DFT results

r²SCAN gives Heusler Cu2TiIn (331) an electron work function of 4.59 eV.
r²SCAN predicts that the (0001) surface of LaSm3 (P63/mmc) has an electron work function of 3.33 eV.
r²SCAN predicts that the (101) surface of TiMoN2 (Pmmn) has an electron work function of 3.48 eV.
RPBE gives a (111) slab of dinickel boride (Ni2B) (I4/mcm) (without spin polarization) an electron work function of 4.74 eV.
r²SCAN predicts that ordered V3Ge0.5Si0.5 (111) (Pm-3) has an electron work function of 4.05 eV.
r²SCAN gives Hf5N2 (510) (C2/c) an electron work function of 4.01 eV.
GGA-PBEsol gives gamma-titanium aluminide (101) (P4/mmm) an electron work function of 4.36 eV.
r²SCAN gives Tc2Al (107) (I4/mmm) an electron work function of 4.08 eV.